Within r²SCAN, Gd₂C (digadolinium carbide) [R-3m] (-1% uniaxial strain along [0001]) is found to have a calculated band gap of 0.00 eV.